delta3-MoN (ε_[1-100] = -2%, uniaxial) was studied in r2SCAN, where its lattice constant a equals 5.674 Å, its lattice constant c equals 5.656 Å, its density equals 9.139 g/cm³ and its mean transverse strain equals 0.512 %. In experiments on unstrained MoN (hexagonal), the density is 9.2 g/cm³ (298 K). In experiments on unstrained MoN (hexagonal, P63mc), a = 5.725, c = 5.608 Å (superstructure cell with doubled axes).
Within r2SCAN, ordered MgSn0.5Si0.5N2 (C2, No. 5) (+2.4% equibiaxial strain in (001)) is found to have a lattice constant a of 10.31 Å, a lattice constant b of 4.815 Å, a lattice constant c of 9.085 Å, a density of 4.180 g/cm³, a mean distance to the nearest neighbour of 1.906 Å and a shortest distance from Mg to its first shell of neighbours of 2.082 Å.